Crystal, Symmetry, Case, Theory, Remark, Formation energy per atom [eV per atom]
Rh2SrZn, R-3m, -, r2SCAN+D3(BJ)-ATM, -, -0.32
TaNb5AsSb5, Imm2, -, PBEsol, -, -0.26
Ni8Re, I4/mmm, -, r2SCAN, -, 0.04
GaTi3Zn2, P4/mmm, -, LAK, -, -0.27
H2LaO2Y, P-4m2, "(1,1) superlattice", SevenNet-0 (machine-learned potential), -, -2.25
AcNaSe4Sr2, P2/m, -, PBEsol, -, -1.87
Ca2O7Sb2, C2/m, -, MACE-MPA-0+D3(BJ) (machine-learned potential), -, -2.24
La4Au2O, I4/mmm, -, r2SCAN, -, -1.37
FeS6V2, C2/m, -, rVV10, -, -0.81
Mo5Ta4, P-3m1, -, TM, doubtful: it includes the strain energy of another functional's geometry, -0.19
Sr2ZnTeO6, C2/m, -, BLYP, doubtful: it includes the strain energy of another functional's geometry, -1.91
AgLi3Ru2Sc6, I4mm, -, r2SCAN, -, -0.25